Calculated properties

1. breaking of the Si-O bond in a cluster model of SiO2, SiF3-OSiH3, on reaction with H2SO4 in the aqueous phase, 3 further explicit waters, etchant at 1 mol/L, its parts already together, associative path: r2SCAN-D4/SMD//B3LYP-D4 (remark: this method missed its lab check; the change with temperature is unreliable) base-10 logarithm of the per-bond Eyring rate in s⁻¹ at 80 °C and a pre-associated etchant concentration of 1 mol L⁻¹ 2.0, base-10 logarithm of the per-bond Eyring rate in s⁻¹ at 160 °C and a pre-associated etchant concentration of 1 mol L⁻¹ 2.3
2. Si-N bond breaking by HF(aq) in a cluster model of polysilazane or H-rich silicon nitride (SiH(NH2)2-NHSiH3), 3 further explicit waters, etchant at 1 mol/L, associative path: LC-ωPBE-D3(BJ)/SMD//B3LYP-D4 (remark: this method missed its lab check; the change with temperature is unreliable; probably overstates the barrier, as another protonated group would leave first; ωB97M-V's Si-N barriers are far below those from measured etch rates) log10 of the pseudo-first-order Eyring rate constant per bond in s⁻¹ at 80 °C and 1 mol/L etchant 3.7
3. the aqueous cleavage of the Si-O bond of Si(OSiH3)(OH)2-OSiH3 (a cluster model of SiO2) by HF, 4 further explicit waters, etchant at 1 mol/L, associative path: PBE0-D3(BJ)/SMD//B3LYP-D4 (remark: this method missed its lab check; the change with temperature is unreliable) log10 of the pseudo-first-order Eyring rate constant per bond in s⁻¹ at 80 °C and 1 mol/L etchant 1.9
4. the aqueous oxidation of the Ge-Si bond of Ge(OH)2F-SiH3 (a cluster model of SiGe) by HO2⁻, 3 further explicit waters, etchant at 1 mol/L, multistep oxidation: LC-ωPBE-D3(BJ)/SMD//B3LYP-D4 (remark: this method missed its lab check; the change with temperature is unreliable; ωB97M-V's barriers for Ge and SiGe are far above those from measured etch rates) log10 of the pseudo-first-order Eyring rate constant per bond in s⁻¹ at 80 °C and 1 mol/L etchant -1.6